DFT results

Crystal	Symmetry	Theory	Remark	Highest zone-center phonon frequency [cm-1]
MgTl<sub>2</sub>SiSe<sub>4</sub>	I-42m	GGA-PBEsol	without LO-TO splitting	403